Computed values

formula & case & functional & result \\
\hline
CH3CHC on the Al-terminated (10-11) surface of Ni2Al3 & - & rev-vdW-DF2 & shortest C–Al bond length between adsorbate and surface 2.01 Å; maximum C-C bond length within the adsorbate 1.52 Å; d_max(C-H) within the adsorbate 1.11 Å \\
Ru(EtCp)2 adsorbed on Al-terminated RuAl(100) precovered with 13.6 H per nm² & slab cell with a surface area of 1.61 nm² & rev-vdW-DF2 & shortest C–Al bond length between adsorbate and surface 2.45 Å; maximum C-C bond length within the adsorbate 1.53 Å; d_max(Ru-C) within the adsorbate 2.21 Å \\
CH3CH(CH2)CH3 adsorbed on Al-terminated γ-TiAl(110) precovered with 4.4 Al(CH3) per nm² & slab cell with a surface area of 1.37 nm² & rev-vdW-DF2 & shortest C–Al bond length between adsorbate and surface 2.08 Å; intramolecular C–C bond length of the adsorbed species 1.53 Å \\
CH3NCH* on Al/Cu-terminated θ-CuAl2(101) & - & rev-vdW-DF2 & shortest C–Al bond length between adsorbate and surface 2.02 Å; shortest C–Cu bond length between adsorbate and surface 2.15 Å; shortest N–Al bond length between adsorbate and surface 1.93 Å; r(C–H) within the adsorbate 1.10 Å; d_max(C-N) within the adsorbate 1.47 Å \\